compound & case & method & remark & log10 of the net rate per site in s⁻¹, ignoring competing reactions (150 °C) & log10 of the net rate per site in s⁻¹, ignoring competing reactions (250 °C) & log10 of the net rate per site in s⁻¹, ignoring competing reactions (350 °C) \\
\hline
methylated a-SiO$_{2}$ slab modeling SiOCH, bearing 2.8 Si-CH$_{3}$ groups and 1.4 OH groups per nm² & reaction [C4H10O3Si]H* + Ru(EtCp)2 → [C4H10O3Si]Ru(EtCp)* + EtCpH (Ru(EtCp)2 = bis(ethylcyclopentadienyl)ruthenium) at a full inhibitor layer of butyltrihydroxysilane (bound by Si(nBu)(OH)3 → SiC4H11O3* + H*; 2.8 per nm²), less one molecule per cell,, 1.45 nm² supercell, gas pressure 10 Pa & transition-state theory on rev-vdW-DF2//r2SCAN+rVV10 & not checked against measurements; an unconfirmed saddle; one patch of a glass that a learned potential made; the separated products may be too high; the slab may have a lower form; with estimated vibrations & -16.4 & -12.4 & -9.9 \\